First-principles data

HSE gives O interstitial in amorphous In-Ga-O (In:Ga = 1:1) (at a site where it rests at charge 0 as a peroxide ion, with O bonded to In at 2.17 Å, In at 2.19 Å, and O bonded to Ga at 1.96 Å, Ga at 2.20 Å, In at 2.29 Å) (remark: a learned potential made the glass; not checked against measurements, and a related check on crystals missed; one site in one model) an ε(0/2-) − E_v of 1.85 eV.
r2SCAN + spin-orbit coupling + Boltzmann transport with a constant mean free path predicts that Hf2Ge (space group I4/mcm) (r2SCAN structure) (remark: the same calculation in r2SCAN missed its lab check; so anisotropic that a polycrystal's value can lie far from the mean) has an apparent Hall density at T = 295 K based on the magnitude of the average R_H of 1.04 ×10²² cm⁻³ and a Hall mobility μ_H at 295 K per nanometer of mean free path of 3.11 cm²/(V s).
r²SCAN predicts that the (32-52) twin boundary in hafnium with the hexagonal close-packed structure (remark: a lower structure may exist; may depend on the cell's size; the boundary is a wide layer) has a r_max of interstitial sites (site centre to nearest nucleus) of 2.24 Å.
GGA-PBEsol predicts that NbNiSi (space group Pnma) (r2SCAN structure, axes b < a < c) has a Sharvin conductance per unit area through the (001) plane of 0.399 ×10¹⁵ S/m², a Sharvin conductance per unit area through the (100) plane of 0.505 ×10¹⁵ S/m², a Sharvin conductance per unit area through the (010) plane of 0.359 ×10¹⁵ S/m², a Sharvin conductance per unit area through the (110) plane of 0.391 ×10¹⁵ S/m², a Sharvin conductance per unit area through the (101) plane of 0.466 ×10¹⁵ S/m² and a Sharvin conductance per unit area through the (011) plane of 0.374 ×10¹⁵ S/m².
r²SCAN predicts that a Ga atom (bonded to 4 O at 1.82 to 1.91 Å) in low-density a-InGaZnO4 (ρ = 5.53 g/cm³) (melt-quench model no. 4, without defects) (remark: such values missed their lab check; a learned potential made the glass) has a ⁷¹Ga NMR quadrupolar coupling parameter C_Q of -18.4 MHz and an electric field gradient asymmetry parameter of 0.81.
transition-state theory on HSE06-D3(BJ)//r2SCAN+rVV10 predicts that the reaction Ru(tmm)(CO)3 → Ru(tmm)(CO)2* + CO (Ru(tmm)(CO)3 = tricarbonyl(trimethylenemethane)ruthenium) at a full inhibitor layer of aniline (bound by aniline → C6H6N* + H*; 1.4 per nm²), less one molecule per cell, on dried amorphous SiO2, with strained, exposed Si and 1.4 free OH per nm² (1.45 nm² cell, gas at 10 Pa) (remark: not checked against measurements; an unconfirmed saddle; one patch of a glass that a learned potential made; the slab has a lower form; with estimated vibrations) has a log10 of the forward rate constant from the adsorbed state (s⁻¹) at 250 °C of -5.1.
r2SCAN+rVV10 predicts that La-substituted wurtzite Al0.67Sc0.33N (8.33% cation-site substitution) ((0001) monodomain film, in-plane biaxial strain 0%, a single quasi-random Al28Sc16La4N48 configuration) (remark: not checked against measurements) has a piezoelectric tensor component e33 of 2.40 C/m2, a piezoelectric tensor component e31 of -0.63 C/m2, a piezoelectric tensor component e15 of -0.43 C/m2 and a piezoelectric stress constant e31,f of a clamped thin film of -1.99 C/m2.
r2SCAN+rVV10 predicts that the reaction Mo(MeCp)(CO)2(NO) → Mo(MeCp)(CO)(NO)* + CO (Mo(MeCp)(CO)2(NO) = dicarbonyl(methylcyclopentadienyl)(nitrosyl)molybdenum) on amorphous Al2O3 surface bearing 7.2 OH groups per nm² (supercell area of 1.11 nm²) (remark: one patch of a glass that a learned potential made; the slab has a lower form) has an atoms-in-molecules (AIM) charge of the reacting O atom at the transition state of -1.35 e, an atoms-in-molecules (AIM) charge of the reacting Mo atom at the transition state of 1.71 e and an atoms-in-molecules (AIM) charge of the reacting C atom at the transition state of 1.05 e.